Q: What does r2SCAN give for a Zn atom (bonded to 4 O; 3.47 Å from the defect) at an O vacancy (charge 0; the missing O was bonded to 1 In, 2 Ga and 1 Zn; nearest metals Ga at 1.6 Å, In at 1.6 Å, Zn at 1.9 Å, Ga at 3.2 Å and Ga at 3.2 Å) in amorphous multicomponent oxide with In, Ga and Zn cations in a mole ratio of 1:2:1 (remark: such values missed their lab check; a learned potential made the glass; includes a lasting rearrangement of the glass)?
A: The quadrupole coupling C_Q of ⁶⁷Zn is 18.2 MHz and the field-gradient asymmetry η is 0.56.

Q: What does LAK + Boltzmann transport with a constant mean free path give for Pd2BaP2 (P4/mmm, tetragonal) (after r2SCAN structural relaxation) (remark: not checked against measurements)?
A: The transverse orbital magnetoresistance Δρ/ρ (averaged over three axes, with field times mean free path at 100 T nm) is 0.35 %, the transverse orbital magnetoresistance Δρ/ρ (averaged over three axes, with field times mean free path at 1000 T nm) is 12 %, the longitudinal orbital magnetoresistance Δρ/ρ (averaged over three axes, with field times mean free path at 100 T nm) is 0.10 % and the longitudinal orbital magnetoresistance Δρ/ρ (averaged over three axes, with field times mean free path at 1000 T nm) is 2.2 %.

Task: estimate the r²SCAN+rVV10 result for tBuOH adsorbed on bare Rh(111) (adsorbed without dissociation, 1.01/nm²).
Answer: shortest bond from adsorbate O to surface Rh 2.21 Å, largest change in C-O bond length on adsorption 0.034 Å and largest change in C-C bond length on adsorption -0.012 Å

Task: estimate the ωB97X-D3(BJ) result for the gas-phase ligand-exchange TS for ScCl3 + SiH2Cl2 → ScHCl2 + SiHCl3 (singlet pathway, elementary step 1 of 2).
Answer: Si-Cl distance (bond that the reaction forms) 2.32 Å and Si-Cl Mayer bond order (bond that the reaction forms) 0.69

Q: What does G₀W₀@r²SCAN + r²SCAN relaxation energies give for a Li dopant on a Zr site (Li(Zr)) in tetragonal ZrO2 (remark: the host's gap may be too narrow; the carriers probably lie mostly on the host's atoms; not converged with the cell's size; not checked against measurements)?
A: The transition level above valence band (-1/-3) is 1.68 eV.

Q: What does r²SCAN+rVV10 give for the reaction O-H* + Hf(NO3)4 → O-Hf(NO3)3* + HNO3 at a full inhibitor layer of bis(dimethylamino)dimethylsilane (bound by SiMe2(NMe2)2 + H* → SiC4H12N* + C2H7N; 2.1 per nm²) on amorphous SiO2 with 4.1×10¹⁴ OH/cm² (surface cell area 1.45 nm²) (remark: not checked against measurements; from a constrained structure, not a true saddle; one patch of a glass that a learned potential made; the slab has a lower form)?
A: The transition-state energy (relative to the separated reactants) is 0.13 eV, the activation barrier (from the adsorbed state) is 0.68 eV and the shift of the transition-state energy by the inhibitor (inhibited less uninhibited surface, each at its best site) is 0.62 eV.

Q: What does RPBE//r²SCAN+rVV10 give for the etch step (*Ge)(*Si)(*SiCl)SiCl → the surface without it + SiCl2(g) (SiCl2 leaving, with its neighbour's Cl; Ge in place of one of the site's Si neighbours) on Si(100)-(2×1):Cl with one Cl on each dimer atom (1.18 nm² supercell) (remark: r2SCAN+rVV10 missed its lab check on desorption; for the first to leave a perfect terrace)?
A: The reaction energy (to the separated products) is 3.78 eV and the desorption energy of the gaseous product is -0.43 eV.

Q: What does HSE06 give for La on Ti's site in anatase TiO2 (I41/amd)?
A: The distance from the La atom to its nearest neighbour, O (charge +3) is 2.19 Å, the displacement of the La atom from the lattice site (charge +3) is 0.50 Å, the distance from the La atom to its nearest neighbour, O (charge -1) is 2.20 Å and the displacement of the La atom from the lattice site (charge -1) is 0.05 Å.

Q: What does binary-encounter-Bethe (BEB) theory on Hartree-Fock orbitals with an ωB97M-V threshold give for gaseous Te(NHMe)2 (name: bis(methylamido)tellurium) (remark: not checked against measurements)?
A: The total electron-impact ionization cross section at 70 eV is 15.2 Å², the total electron-impact ionization cross section at 100 eV is 14.6 Å², the total electron-impact ionization cross section at 200 eV is 11.3 Å², the total electron-impact ionization cross section at 500 eV is 6.55 Å² and the total electron-impact ionization cross section at 1000 eV is 3.94 Å².

Q: What does ωB97M-V/SMD//B3LYP-D4 give for the fifth transition state in the aqueous cleavage of the Si-N bond of Si(NHSiH3)3-NH2 (a cluster model of silicon nitride) by water (helped by H3PO4) (3 further explicit waters, etchant at 1 mol/L, associative path; at this point: Si-O breaks)?
A: The Si-N Wiberg bond order (bond to the leaving group) is 0.44, the intrinsic atomic orbital charge on the central Si is 1.72 e and the intrinsic atomic orbital charge on the leaving N is -0.74 e.

Task: estimate the ωB97M-V//ωB97X-D3(BJ) result for the gas-phase dissociative ionization e⁻ + BF2(NH3) → BF(NH3)⁺ + F + 2 e⁻ (remark: not checked against measurements).
Answer: thermochemical threshold energy at 0 K 12.64 eV

Q: What does r2SCAN give for an O atom (bonded to 3 Ga; 3.66 Å from the defect) at interstitial H (charge -1; as a hydroxyl; nearest metals Ga at 2.4 Å, Ga at 2.5 Å, Ga at 2.5 Å, Ga at 2.6 Å and Ga at 2.7 Å) in amorphous Ga2O3 (remark: not checked against measurements; a learned potential made the glass; metals trap two of the electrons, and in HSE06 such forms are almost never as stable as charge +1; includes a lasting rearrangement of the glass; without the cell's charged background, about 0.2 eV higher per unit of positive charge; with the core hole its sign may differ)?
A: The initial-state O 1s binding-energy shift (relative to its element's mean in the defect-free film) is -0.11 eV and the initial-state O 1s binding-energy shift (relative to the same atom without the defect) is -0.36 eV.